With r²SCAN, we obtain for a neutral hydrogen vacancy in tetragonal Th2AlH4 (space group I4/mcm, tetragonal) (42-site supercell) a density of states N(E) averaged over approximately EF ± 0.4 eV of 0.273 states/eV per atom.